Computed values

- Ba in P6/mmm, hexagonal: DFT (PBEsol) density 3.964 g/cm³, mean distance to the nearest neighbour 3.837 Å, lattice constant a 4.161 Å, lattice constant c 3.837 Å, shortest distance from Ba to another atom 3.837 Å [measured: Ba (bcc, Im-3m): density 3.6 g/cm³ (293 K)]